Simulation summary

## BaCaCu4Si4 (Cmmm)
DFT-PBEsol results
Debye temperature Θ_D from the average sound velocity: 397.2 K

## GeIrPdSi (P4mm)
SG4 results
D(E) averaged from about 0.2 eV below to about 0.2 eV above E_F: 0.476 states/eV per atom
average Fermi velocity: 5.025 10⁵ m/s